Q: What does SevenNet-l3i5 (machine-learned potential) give for ScTaMo4 (space group F-43m)?
A: The formation enthalpy is -0.11 eV per atom.

Task: estimate the MACE-MPA-0 (machine-learned potential) result for orthorhombic ordered Si₁.₅Sn₀.₅C (space group Cmc2₁).
Answer: volume per atom 14.6 Å^3/atom

Q: What does MACE-MPA-0 (machine-learned potential) give for neutral Se on the Te site (Se_Te) in trigonal HfSeTe (space group P3m1) (27-atom cell, from the pure elements) (remark: doubtful: it includes the strain energy of another functional's geometry)?
A: The E_f is -0.89 eV.

Q: What does HSE06@PBE give for the (100) face of orthorhombic Al₂AsGa₃P₄ (space group Imm2) (3.9 Å film)?
A: The theoretical minimum direct energy gap is 2.729 eV.

Q: What does HSE03 give for the (001) face of NaCl-type silver(I) chloride (13.6 Å film)?
A: The conduction band minimum below the vacuum level is 3.90 eV.
As measured, AgCl (Fm-3m) has an electron affinity of 3 eV.

Task: estimate the PBE+D3(BJ) result for a 2D form of monoclinic ordered Hf₀.₅Ti₀.₅S₃ (space group Pm) (1 layer).
Answer: formation enthalpy -1.19 eV per atom

Task: estimate the PBEsol result for Al4As3P (space group Pm-3m).
Answer: formation enthalpy -0.25 eV per atom

Q: What does PBE give for the (100) face of monoclinic AgAl₆ (space group C2/m) (8.7 Å film)?
A: The DOS within ~0.2 eV of EF is 0.397 states/eV per atom.

Q: What does PET-MAD-S 1.6 (machine-learned potential) give for the (100) surface of In5AsSb4 (space group I-4m2) (9.3 Å film)?
A: The surface energy γ is 0.47 J/m².

Q: What does PET-OMat-S (machine-learned potential) give for cubic B₂Sc₆SnTl (space group Fm-3m)?
A: The polycrystalline transverse sound velocity is 3.516 km/s and the elastic-constant Debye temperature TD is 423.2 K.

Task: estimate the PET-MAD-S 1.6 (machine-learned potential) result for the (0001) face of D019 SnTi₃ (space group P6₃/mmc) (7.0 Å film).
Answer: surface energy γ 1.74 J/m²

Q: What does PET-MAD-S 1.6 (machine-learned potential) give for hexagonal GaIn₂SnTi₁₂ (space group P-6m2)?
A: The incompressibility is 117 GPa.

Task: estimate the LDA result for a neutral Mo-on-Al antisite in MoAl12 (space group Im-3) (26-atom cell, Al-rich) (remark: doubtful: it includes the strain energy of another functional's geometry).
Answer: E_f 2.28 eV

Q: What does r2SCAN+SOC give for neutral In on the Sc site (In_Sc) (site 2 of 3) in monoclinic Ga₂InN₆Sc₃ (space group Cm) (24-atom cell, from the pure elements) (remark: doubtful: it includes the strain energy of another functional's geometry)?
A: The E_f is 4.79 eV.

Q: What does WC give for orthorhombic HfSi₄Ta₂Zr (space group Pmm2)?
A: The DOS within ~0.4 eV of EF is 0.501 states/eV per atom.

Task: estimate the r²SCAN result for the (100) face of monoclinic Cu₅Ni (space group C2/m) (8.2 Å film).
Answer: avg. NN distance rNN 2.478 angstrom, film thickness measured between the outermost atomic centers 6.162 angstrom and separation of the closest pair of atoms 2.457 angstrom

Task: estimate the PBE result for the (0001) face of hexagonal BiRb₃ (space group P6₃/mmc) (17.4 Å film).
Answer: VBM depth below vacuum 2.18 eV

Q: What does AM05 give for the (11-20) face of ferroelectric LN (7.7 Å film)?
A: The VBM depth below vacuum is 6.98 eV.

Task: estimate the PBEsol result for a neutral vacant Ba site (Va_Ba) (site 1 of 2) in orthorhombic Ba₂O₉SrTi₃ (space group Amm2) (30-atom cell) (remark: doubtful: the moment doesn't fit the electron count, so bands are partly filled on this k-mesh).
Answer: total spin moment ms of the cell 0.578 μB and maximum local spin moment 0.053 μB

Task: estimate the LDA result for a neutral vacant Sb site (Va_Sb) (site 5 of 6) in trigonal AlGa₅Sb₆ (space group P3m1) (36-atom cell, from the pure elements) (remark: doubtful: it includes the strain energy of another functional's geometry).
Answer: E_f 3.36 eV

Task: estimate the PBEsol result for Sb substituting for Pb in Au2PbP2 (space group Cmcm) (1 in 6).
Answer: lattice parameter along the a axis 3.231 angstrom, b lattice parameter 11.35 angstrom, unit-cell parameter c 11.20 angstrom, doped-site bond distance d_avg, averaged over the 9 nearest neighbours 3.133 angstrom and change in cell volume per atom -0.286 %

Q: What does PBE give for tetragonal CoNi₄Si₁₀ (space group I4/mmm)?
A: The DOS within ~0.4 eV of EF is 0.251 states/eV per atom.

Task: estimate the HSE06@PBE result for orthorhombic AuBiK₂ (space group Cmcm).
Answer: theoretical energy band gap 1.40 eV

Q: What does PBEsol give for Cu substituting for Zn (Cu_Zn) (site 1 of 2) in trigonal ordered Mg₀.₅Zn₀.₅O (space group P3m1) (1 in 8)?
A: The substitutional energy is 2.59 eV.